Simulation summary

[optB86b-vdW] alpha-lead(II) oxide (P4/nmm), Mo-for-Pb substitution, 1 in 16 (remark: doubtful: the moment doesn't fit the electron count, so bands are partly filled on this k-mesh): net spin moment of the cell = 1.852 μB, largest spin moment on one atom = 1.434 μB
[LDA] sodium gold hafnium telluride (NaAu₃HfTe₄) (P-43m), neutral vacant Hf site, 36-atom cell (remark: doubtful: the moment doesn't fit the electron count, so bands are partly filled on this k-mesh): net spin moment of the cell = 0.959 μB, largest spin moment on one atom = 0.117 μB
[r2SCAN+D3(BJ)] cadmium zinc telluride (Cd₃Zn₄Te₇) (R3m), Ag-for-Cd substitution (site 2 of 3), 1 in 9 (remark: doubtful: the moment doesn't fit the electron count, so bands are partly filled on this k-mesh): net spin moment of the cell = 0.556 μB, largest spin moment on one atom = 0.066 μB
[LDA] Na₂H₄AlO₄Cl (P4/nmm), neutral native Cl interstitial, 48-atom cell: net spin moment of the cell = 1 μB, largest spin moment on one atom = 0.430 μB
[PBEsol+SOC] hafnium platinum sulfide (Hf₂PtS₆) (P-3m1), neutral vacant Hf site, 36-atom cell (remark: doubtful: the moment doesn't fit the electron count, so bands are partly filled on this k-mesh): net spin moment of the cell = 1.595 μB, largest spin moment on one atom = 0.190 μB, largest orbital moment on one atom, in size = 0.002 μB
[PBEsol] Mg₂Cd₂S₃Te (R3m), neutral vacant Cd site (site 1 of 2), 32-atom cell (remark: doubtful): net spin moment of the cell = 0.205 μB, largest spin moment on one atom = 0.047 μB
[r2SCAN] magnesium chromium fluoride (MgCrF₆) (R-3), In-for-Cr substitution, 1 in 4: net spin moment of the cell = 5 μB, largest spin moment on one atom = 1.495 μB
[mBEEF] Cd4Al6O12Te (I-43m), Pb substituting for Al, 1 in 12: net spin moment of the cell = 0.999 μB, largest spin moment on one atom = 0.211 μB
[PBEsol] wolframite-type NiMoO4 (P2/c), Se substituting for Ni, 1 in 4 (remark: not the ground state): net spin moment of the cell = 4 μB, largest spin moment on one atom = 1.290 μB
[PBEsol] chalcopyrite silver gallium sulfide, Ni-for-Ag substitution, 1 in 8: net spin moment of the cell = 1 μB, largest spin moment on one atom = 0.712 μB
[r2SCAN] stannite-type copper cadmium tin selenide, Mn-for-Cu substitution, 6.25% Mn (remark: doubtful: the moment doesn't fit the electron count, so bands are partly filled on this k-mesh): net spin moment of the cell = 4.753 μB, largest spin moment on one atom = 4.377 μB
[r2SCAN+rVV10] cadmium mercury sulfide (Cd₇HgS₈) (P3m1), neutral vacant Cd site (site 4 of 7), 48-atom cell (remark: doubtful: the moment doesn't fit the electron count, so bands are partly filled on this k-mesh): net spin moment of the cell = 1.552 μB, largest spin moment on one atom = 0.265 μB